At the r2SCAN+U level, NaMnBrCl$_2$ (space group No. 63) shows a distance to the next valence band of its spin of 0.02 eV.

At the DFT (r2SCAN) level, TlZnRuF$_6$ (space group No. 74) shows a distance to the next valence band of its spin of 0.20 eV.

At the r2SCAN+rVV10 level, K3Sm3NpS8 (space group R-3m) shows a distance to the next valence band of its spin of 0.03 eV.

According to r2SCAN+rVV10, Cs$_2$GaNpCl$_6$ (space group No. 225) has a distance to the next valence band of its spin of 0.00 eV.

At the r2SCAN+U level, LiCo(SeO4)2 (space group C2/m) shows a distance to the next valence band of its spin of 0.12 eV.

At the r2SCAN+U level, HgZnCoF$_6$ (space group No. 163) shows a distance to the next valence band of its spin of 0.00 eV.

At the r2SCAN+rVV10 level, K$_2$Er$_2$PaS$_6$ (space group No. 12) shows a distance to the next valence band of its spin of 2.32 eV and a distance to the valence top of the other spin of 2.29 eV.

At the r2SCAN+U level, MnV$_2$O$_5$ (space group No. 63) shows a distance to the next valence band of its spin of 0.00 eV.

According to r2SCAN+U, BiMnVO$_5$ (space group No. 2) has a distance to the next valence band of its spin of 0.20 eV.

At the DFT (r2SCAN) level, AgIrF$_5$ (space group No. 15) shows a distance to the next valence band of its spin of 0.15 eV.

According to r2SCAN+rVV10, Rb2RhS2 (space group Immm) has a distance to the next valence band of its spin of 0.03 eV.

According to DFT (r2SCAN), Li$_8$NpSe$_6$ (space group No. 148) has a distance to the next valence band of its spin of 0.00 eV.

At the r2SCAN+U level, Mg2FeTaO6 (space group P21/m) shows a distance to the next valence band of its spin of 0.00 eV.

At the DFT (r2SCAN) level, Ba$_2$(O$_2$)F$_6$ (space group No. 2) shows a distance to the next valence band of its spin of 0.10 eV.

At the r2SCAN+U level, SnVSbO$_6$ (space group No. 163) shows a distance to the next valence band of its spin of 0.00 eV.

According to r2SCAN+U, CuCrO2 (space group P63/mmc) has a distance to the next valence band of its spin of 0.00 eV.

At the r2SCAN+rVV10 level, PbInNpBr$_6$ (space group No. 163) shows a distance to the next valence band of its spin of 0.07 eV.

According to DFT (r2SCAN), Bi$_2$AmO$_4$I (space group No. 123) has a distance to the next valence band of its spin of 0.00 eV.

According to r2SCAN+U, CoRuF5 (space group C2/c) has a distance to the next valence band of its spin of 0.00 eV.

At the DFT (r2SCAN) level, AgNb$_2$O$_6$ (space group No. 14) shows a distance to the next valence band of its spin of 0.00 eV.

According to r2SCAN+rVV10, C$_6$H$_{18}$FeHgN$_4$S$_5$Sb$_2$ (space group No. 2) has a distance to the next valence band of its spin of 0.71 eV.

According to r2SCAN+rVV10, BiMnSe$_2$Br (space group No. 62) has a distance to the next valence band of its spin of 0.00 eV.

At the DFT (r2SCAN) level, kaliochalcite (KCu$_2$H$_3$S$_2$O$_{10}$) shows a distance to the next valence band of its spin of 0.34 eV.

At the DFT (r2SCAN) level, Ba$_2$GdNpO$_6$ (space group No. 225) shows a distance to the next valence band of its spin of 0.63 eV.

According to r2SCAN+U, FeOF (space group No. 14) has a distance to the next valence band of its spin of 0.00 eV.

At the r2SCAN+U+rVV10 level, β-TiBr$_3$ (space group No. 193) shows a distance to the next valence band of its spin of 0.00 eV.

At the DFT (r2SCAN) level, PbMnPa$_2$O$_8$ (space group No. 65) shows a distance to the next valence band of its spin of 0.14 eV.

At the r2SCAN+U+rVV10 level, Rb2WBr2F4 (space group I4/mmm, #139) shows a distance to the next valence band of its spin of 0.00 eV.

According to r2SCAN+U, Li$_2$CoP$_2$O$_7$ (space group No. 15) has a distance to the next valence band of its spin of 0.21 eV.

According to r2SCAN+U+rVV10, Cs2NaMoCl6 double perovskite (space group Fm-3m) has a distance to the next valence band of its spin of 0.11 eV.

At the r2SCAN+U level, BiFeF$_6$ (space group No. 148) shows a distance to the next valence band of its spin of 0.50 eV.

According to DFT (r2SCAN), AmI$_2$·2H$_2$O (space group No. 15) has a distance to the next valence band of its spin of 0.00 eV and a distance to the valence top of the other spin of 2.51 eV.